KTmAgO2 in P3, No. 143 by r²SCAN -> formation energy -2.42 eV per atom
Zr4PtSi4 in C2/m, No. 12, (31-3) surface plane by r²SCAN -> workfunction 3.81 eV